Calculated properties

At the rev-vdW-DF2 with HSE06 band edges level, a Bi atom occupying a Zr lattice site in monoclinic ordered Hf₀.₅Zr₀.₅O₂ (P2₁, No. 4) (chemically ordered alloy, elemental reservoirs (Δμ_i = 0 for all species)) (remark: not checked against measurements) shows a formation energy with Fermi level in mid gap of 7.39 eV and a most stable charge with Fermi level in mid gap of -1 e.